{"compound": "(112̄0)-oriented RhTi₂N surface", "space_group": "R3̄m", "system": "4.4 Å thick film", "method": "hybrid DFT (HSE06)", "D(E) averaged from about 0.2 eV below to about 0.2 eV above EF [states/eV per atom]": 0.682}
{"compound": "ZrSc₃", "system": "slab model of the (0001) surface, thickness ~8 Å, Y replacing the outermost Sc atoms", "method": "DFT-PBEsol", "D(E) averaged from about 0.2 eV below to about 0.2 eV above EF [states/eV per atom]": 1.558}
{"compound": "Ni₆CoHf₂", "system": "slab model of the (001) surface, around 12 Å in thickness, indices relative to the ordered structure's axes, outermost Ni exchanged for Ru", "method": "DFT-PBEsol", "D(E) averaged from about 0.2 eV below to about 0.2 eV above EF [states/eV per atom]": 1.085}
{"compound": "(110)-oriented MnP-type PtGe surface", "system": "6.2 Å thick film", "method": "DFT-PBEsol", "D(E) averaged from about 0.2 eV below to about 0.2 eV above EF [states/eV per atom]": 0.386}
{"compound": "RbK2PtO4", "space_group": "I-4m2", "system": "(100) surface, 9.5 Å film", "method": "WC", "D(E) averaged from about 0.2 eV below to about 0.2 eV above EF [states/eV per atom]": 1.548}
{"compound": "(100)-oriented Rh₄WMg₃ surface", "space_group": "I4/mmm", "system": "6.5 Å thick film", "method": "r²SCAN+D3(BJ)-ATM", "D(E) averaged from about 0.2 eV below to about 0.2 eV above EF [states/eV per atom]": 0.536}
{"compound": "(112̄0)-oriented SnAu₂Sb surface", "space_group": "R3̄m", "system": "6.1 Å thick film", "method": "hybrid DFT (HSE06)", "D(E) averaged from about 0.2 eV below to about 0.2 eV above EF [states/eV per atom]": 0.433}
{"compound": "Sn3AsTe2", "space_group": "C2/m", "system": "(001) surface, 13.1 Å film", "method": "r²SCAN+rVV10", "D(E) averaged from about 0.2 eV below to about 0.2 eV above EF [states/eV per atom]": 0.386}
{"compound": "(100)-oriented Ga₂Zn₂Y surface", "space_group": "P4/nmm", "system": "8.1 Å thick film", "method": "hybrid DFT (HSE06)", "D(E) averaged from about 0.2 eV below to about 0.2 eV above EF [states/eV per atom]": 0.347}
{"compound": "Zn₂Mg₂Ca₃", "system": "slab model of the (100) surface, with a thickness of about 11 Å, orientation given in the ordered crystal's own axes", "method": "DFT (r2SCAN)", "D(E) averaged from about 0.2 eV below to about 0.2 eV above EF [states/eV per atom]": 0.761}
{"compound": "Y3AsS2", "space_group": "Immm", "method": "hybrid DFT (HSE06)", "D(E) averaged from about 0.2 eV below to about 0.2 eV above EF [states/eV per atom]": 0.324}
{"compound": "(110)-oriented CoY₃Te surface", "space_group": "P2₁/m", "system": "13.8 Å thick film", "method": "DFT-PBEsol", "D(E) averaged from about 0.2 eV below to about 0.2 eV above EF [states/eV per atom]": 0.972}
{"compound": "(112̄0)-oriented Sn₂AuNi₂ surface", "space_group": "P3m1", "system": "6.4 Å thick film", "method": "DFT-PBEsol", "remark": "doubtful", "D(E) averaged from about 0.2 eV below to about 0.2 eV above EF [states/eV per atom]": 0.627}
{"compound": "Y₂C", "system": "slab model of the (001) surface, thickness ~8 Å, Sc replacing the outermost Y atoms", "method": "MS0", "D(E) averaged from about 0.2 eV below to about 0.2 eV above EF [states/eV per atom]": 0.559}
{"compound": "ZnTi₂Zr₃", "space_group": "P4/mmm", "method": "DFT (r2SCAN)", "D(E) averaged from about 0.2 eV below to about 0.2 eV above EF [states/eV per atom]": 1.304}
{"compound": "TaMoSi", "space_group": "P-62m", "system": "(10-10) surface, 11.9 Å film", "method": "DFT (r2SCAN)", "D(E) averaged from about 0.2 eV below to about 0.2 eV above EF [states/eV per atom]": 0.509}
{"compound": "InAg₅Au₄", "system": "slab model of the (100) surface, around 7 Å in thickness, indices relative to the ordered structure's axes, outermost Ag exchanged for Pt", "method": "DFT (r2SCAN)", "remark": "doubtful", "D(E) averaged from about 0.2 eV below to about 0.2 eV above EF [states/eV per atom]": 0.248}
{"compound": "(001)-oriented Sn₆Ru₄Ca surface", "space_group": "I4̄2m", "system": "9.8 Å thick film", "method": "DFT (LDA)", "D(E) averaged from about 0.2 eV below to about 0.2 eV above EF [states/eV per atom]": 0.781}
{"compound": "(110)-oriented W₄Ti surface", "space_group": "I4/m", "system": "19.9 Å thick film", "method": "r²SCAN+rVV10", "D(E) averaged from about 0.2 eV below to about 0.2 eV above EF [states/eV per atom]": 0.704}
{"compound": "(110)-oriented AlCo₃ surface", "space_group": "Fm3̄m", "system": "7.9 Å thick film", "method": "hybrid DFT (HSE06)", "remark": "doubtful: the cells may be in different spin or electronic states, so their differences needn't come from the stated change", "D(E) averaged from about 0.2 eV below to about 0.2 eV above EF [states/eV per atom]": 0.118, "DOS spin polarization near EF [%]": 72.42, "largest atomic spin magnetic moment [μB]": 2.243}
{"compound": "HfAu4Ga", "system": "(100) film, about 7 Å thick ({110} on the underlying tetragonal axes), with Ag for the outermost Au", "method": "hybrid DFT (HSE06)", "D(E) averaged from about 0.2 eV below to about 0.2 eV above EF [states/eV per atom]": 0.414}
{"compound": "(112̄0)-oriented Hf₄GeC₂P surface", "space_group": "P6̄m2", "system": "8.3 Å thick film", "method": "hybrid DFT (HSE06)", "D(E) averaged from about 0.2 eV below to about 0.2 eV above EF [states/eV per atom]": 0.248}
{"compound": "Ru2Ir", "space_group": "P-3m1", "method": "DFT (LDA)", "D(E) averaged from about 0.2 eV below to about 0.2 eV above EF [states/eV per atom]": 0.815}
{"compound": "CrMoW", "system": "slab model of the (100) surface, with a thickness of about 9 Å, orientation given in the ordered crystal's own axes", "method": "DFT-PBEsol", "D(E) averaged from about 0.2 eV below to about 0.2 eV above EF [states/eV per atom]": 0.954}